r2SCAN+rVV10 gives AuLuS2 in P6_3/mmc a splitting of the top two valence bands of 0.00 eV.